First-principles data

Q: What does DFT (PBE) give for AlB2-type B<sub>2</sub>Y (-2.4% biaxial strain parallel to (0001))?
A: The density of states within about 0.2 eV of the Fermi level is 0.347 states/eV per atom, the mean Fermi velocity is 6.015 10⁵ m/s, the Drude plasma energy (mean over directions) is 5.458 eV, the Drude plasma energy (in the basal plane) is 5.737 eV, the Drude plasma energy (along c) is 4.854 eV and the resistivity times mean free path, ρλ (mean over directions) is 10.48 10⁻¹⁶ Ω m².

Task: estimate the WC result for CoCu<sub>2</sub>Ti (P4mm) (remark: doubtful).
Answer: density of states within about 0.2 eV of the Fermi level 0.561 states/eV per atom

Q: What does r2SCAN meta-GGA give for AgAl<sub>3</sub> (P4/mmm) (in the unit cell of Ru<sub>3</sub>Ag)?
A: The density of states within about 0.2 eV of the Fermi level is 0.270 states/eV per atom, the mean Fermi velocity is 11.44 10⁵ m/s, the shear modulus (Hill average) is 67.51 GPa, the Young's modulus (Hill average) is 178.0 GPa, the elastic constant C11 is 317.7 GPa and the elastic constant C12 is 87.50 GPa.

Task: estimate the r2SCAN meta-GGA result for nickeline (AsNi) (-1% biaxial strain parallel to (11-20)).
Answer: density of states within about 0.2 eV of the Fermi level 0.483 states/eV per atom, mean Fermi velocity 6.279 10⁵ m/s, Drude plasma energy (mean over directions) 6.734 eV and resistivity times mean free path, ρλ (mean over directions) 8.424 10⁻¹⁶ Ω m²

Q: What does DFT (PBEsol) give for CHfTa (P3m1)?
A: The density of states within about 0.2 eV of the Fermi level is 0.927 states/eV per atom, the mean Fermi velocity is 3.051 10⁵ m/s, the Drude plasma energy (mean over directions) is 4.557 eV, the Drude plasma energy (in the basal plane) is 4.561 eV, the Drude plasma energy (along c) is 4.547 eV and the resistivity times mean free path, ρλ (mean over directions) is 8.402 10⁻¹⁶ Ω m².

Q: What does DFT-LDA give for TiW<sub>2</sub> (P-3m1)?
A: The density of states within about 0.2 eV of the Fermi level is 1.035 states/eV per atom and the mean Fermi velocity is 3.857 10⁵ m/s.

Q: What does RPBE give for hcp Mg (P63/mmc)?
A: The density of states within about 0.2 eV of the Fermi level is 0.388 states/eV per atom, the mean Fermi velocity is 9.876 10⁵ m/s, the Drude plasma energy (mean over directions) is 7.635 eV, the Drude plasma energy (in the basal plane) is 7.427 eV, the Drude plasma energy (along c) is 8.035 eV and the resistivity times mean free path, ρλ (mean over directions) is 9.593 10⁻¹⁶ Ω m².

Q: What does DFT (PBEsol) give for epsilon-H<sub>2</sub>Hf (I4/mmm) (+1.6% biaxial strain parallel to (001))?
A: The density of states within about 0.2 eV of the Fermi level is 0.148 states/eV per atom, the Drude plasma energy (mean over directions) is 4.072 eV, the Drude plasma energy (in the basal plane) is 4.035 eV, the Drude plasma energy (along c) is 4.144 eV, the resistivity times mean free path, ρλ (mean over directions) is 19.54 10⁻¹⁶ Ω m² and the resistivity times mean free path, ρλ (in the basal plane) is 20.04 10⁻¹⁶ Ω m².